Simulation summary

cubic Cu5Lu / WC / density of states within about 0.4 eV of the Fermi level: 0.480 states/eV per atom
RuNiSi4 (P4/mmm, tetragonal) / BLYP (remark: doubtful: it includes the strain energy of another functional's geometry) / energy of mixing from NiSi2 and RuSi2 in the Fm-3m structure: -50.08 meV/atom
SnPbTe2, film with its surfaces parallel to the (110) planes, slab thickness ca. 10 Å, Miller indices {100} referred to the underlying cubic lattice / HSE06@PBE / calculated band gap: 0.49 eV
Ga2NAs (P3m1, trigonal), (11-20) facet, film thickness 5.4 Å / PBE / surface energy: 0.29 J/m2
WMoN2 (P3m1) / PBE / density of states within about 0.2 eV of the Fermi level: 0.326 states/eV per atom
NbSF2 (P4/mmm, tetragonal), Ta substitutional on Nb, 25% Ta-doped / PBE / density of states within about 0.4 eV of the Fermi level: 0.489 states/eV per atom
AlFe3 (Fm-3m, cubic) / MEAM (force field) / volume: 11.9 Å³/atom
hexagonal close-packed Al, (10-10) facet, film thickness 14.8 Å / PBE (remark: doubtful: it includes the strain energy of another functional's geometry) / surface energy: 0.83 J/m2; vs experiment: Al (Fm-3m): mean surface energy 0.98 J/m² (solid-vapor surface)
WZ InP, (10-10) facet, film thickness 14.5 Å / HSE06@PBE / ionization energy: 5.53 eV; vs experiment: InP (F-43m): ionisation energy 5.75 eV
TaYO4 (P21, monoclinic) / RPBE / calculated band gap: 3.18 eV; vs experiment: TaYO4 (phase not stated): optical gap 5.0 eV (luminescence excitation spectrum)
Al3PAs2 (I-4m2, tetragonal), (100) facet, film thickness 10.0 Å / r2SCAN / surface energy: 0.92 J/m2
SnSiO4 (Cmmm) / PBEsol / calculated smallest direct gap: 1.760 eV
HgS (P63mc, hexagonal), (10-10) facet, film thickness 10.8 Å / LDA / work function: 5.11 eV
rhombohedral Bi, (11-20) facet, film thickness 11.5 Å / PBE / work function: 4.22 eV; vs experiment: Bi (R-3m): work function 4.4 eV (average of many determinations)
SnGeBi2Te5 (P1) / PBEsol / volume: 32.3 Å³/atom
GaAl3As3Sb (Pm, monoclinic) / PET-MAD-S 1.6 (machine-learned potential) / formation energy: -0.47 eV/atom